DFT-r2SCAN gives Cu6RbCsSe4 [Cm] a crystal density of 5.971 g/cc, a nearest-neighbor distance averaged over all atoms of 2.582 Å, a unit-cell edge length a of 15.31 Å, a length of lattice vector b of 4.033 Å, a c-axis length of 8.814 Å and a β (conventional cell) of 110.6 deg. DFT-PBEsol predicts that fluorite-type silicon(IV) oxide [Fm-3m] has a crystal density of 4.245 g/cc, a nearest-neighbor distance averaged over all atoms of 1.969 Å, a unit-cell edge length a of 4.547 Å and a closest interatomic contact involving silicon of 1.969 Å. Experimentally, SiO2 (hexagonal quartz-like) has a density of 2.65 g/cm³. DFT-PBEsol predicts that FeRuSr2S6 [C2/m] has a crystal density of 4.537 g/cc, a nearest-neighbor distance averaged over all atoms of 2.422 Å, a unit-cell edge length a of 11.27 Å, a length of lattice vector b of 6.191 Å, a c-axis length of 6.918 Å and a β (conventional cell) of 127.3 deg. r2SCAN+D3(BJ) gives Hf2TiS4Se2 [P-3m1] a crystal density of 5.760 g/cc, a nearest-neighbor distance averaged over all atoms of 2.539 Å, a unit-cell edge length a of 3.595 Å, a c-axis length of 17.80 Å and an average of the 6 shortest interatomic distances from the Ti site of 2.560 Å. DFT-PBEsol predicts that Mg6FeCoC8 [P-1] has a crystal density of 3.238 g/cc, a nearest-neighbor distance averaged over all atoms of 1.721 Å, a unit-cell edge length a of 5.562 Å, a length of lattice vector b of 5.562 Å, a c-axis length of 6.838 Å and a Mg-site bond distance averaged over the first neighbor shell of 2.607 Å. r2SCAN+rVV10 gives ordered TiSe0.75Te1.25 [Cm] a crystal density of 5.731 g/cc, a nearest-neighbor distance averaged over all atoms of 2.657 Å, a unit-cell edge length a of 26.67 Å, a length of lattice vector b of 3.662 Å, a c-axis length of 6.340 Å and a β (conventional cell) of 93.86 deg. DFT-PBEsol gives RhCoFeV [Pmmm] a crystal density of 9.624 g/cc, a nearest-neighbor distance averaged over all atoms of 2.535 Å, a unit-cell edge length a of 3.577 Å, a length of lattice vector b of 3.594 Å, a c-axis length of 3.606 Å and an average of the 12 shortest interatomic distances from the Rh site of 2.540 Å. DFT-r2SCAN predicts that scandium monoantimonide (ScSb) [P63/mmc] (started as NiAs type) has a crystal density of 5.328 g/cc, a nearest-neighbor distance averaged over all atoms of 2.962 Å, a unit-cell edge length a of 4.156 Å, a c-axis length of 6.946 Å and a closest interatomic contact involving scandium of 2.962 Å. DFT-PBEsol predicts that NaLiZnTe2 [I-4m2] has a crystal density of 4.512 g/cc, a nearest-neighbor distance averaged over all atoms of 2.870 Å, a unit-cell edge length a of 4.246 Å, a c-axis length of 14.31 Å and an average of the 8 shortest interatomic distances from the Na site of 3.561 Å. DFT-r2SCAN gives SiGe2 [P6222] a crystal density of 5.406 g/cc, a nearest-neighbor distance averaged over all atoms of 2.850 Å, a unit-cell edge length a of 4.985 Å, a c-axis length of 7.422 Å and an average of the 10 shortest interatomic distances from the Si site of 2.869 Å. DFT-r2SCAN gives V4N3 [I4/mmm] a crystal density of 6.193 g/cc, a nearest-neighbor distance averaged over all atoms of 2.010 Å, a unit-cell edge length a of 4.067 Å, a c-axis length of 7.969 Å and a V-site bond distance averaged over the first neighbor shell of 2.025 Å. DFT-r2SCAN gives ZrLaNO2 [Pmma] a crystal density of 6.349 g/cc, a nearest-neighbor distance averaged over all atoms of 2.157 Å, a unit-cell edge length a of 5.995 Å, a length of lattice vector b of 3.989 Å, a c-axis length of 6.041 Å and an average of the 6 shortest interatomic distances from the Zr site of 2.106 Å.